PBE+D3(BJ) predicts that MoTaP₂Cl₂ (P6̄m2, no. 187) (external pressure of 1 GPa) has a volume change of -1.558 %.

rev-vdW-DF2 predicts that CrWP₂Cl₂ (P6̄m2, no. 187) (external pressure of 1.5 GPa) has a volume change of -2.360 %.

PBE predicts that SnP₃ (R3̄m, no. 166) (external pressure of 2 GPa) has a volume change of -4.535 %.

PBEsol gives NbScO₄ (P4̄m2, no. 115) (external pressure of 12 GPa) a volume change of -5.528 %.

PBEsol predicts that Ga₃Sc₂YN₆ (P3m1, no. 156) (external pressure of 9 GPa) has a volume change of -3.941 %.

PBEsol gives delta-SnAu (P6₃/mmc, no. 194) (external pressure of 4 GPa) a volume change of -3.868 %.

PBEsol gives NbP (I4₁md, no. 109) (external pressure of 2 GPa) a volume change of -0.954 %.

PBE+D3(BJ) gives W2SeTe3 (P3m1) (at 4.5 GPa) a volume change of -6.742 %.

PBE predicts that SnHfPb₂O₆ (P4/mmm, no. 123) (external pressure of 10 GPa) has a volume change of -5.434 %.

LDA gives ScGaLa₂O₆ (P4/mmm, no. 123) (external pressure of 5 GPa) a volume change of -2.398 %.

PBEsol predicts that PbAl₂SrO₆ (P4/mmm, no. 123) (external pressure of 8 GPa) has a volume change of -4.411 %.

PBE predicts that MoTiLi₂O₆ (P4/mmm, no. 123) (external pressure of 20 GPa) has a volume change of -8.805 %.

PBE gives CaB2SnO6 (R-3) (at 4 GPa) a volume change of -3.348 %.

rVV10 gives SnCdO₂ (P4/nmm, no. 129) (external pressure of 2 GPa) a volume change of -4.947 %.

rev-vdW-DF2 predicts that Ga₃B₃N₄P₂ (P3m1, no. 156) (external pressure of 4.5 GPa) has a volume change of -7.835 %.

PBE predicts that Y₂MgGeS₆ (P6̄m2, no. 187) (external pressure of 2 GPa) has a volume change of -3.153 %.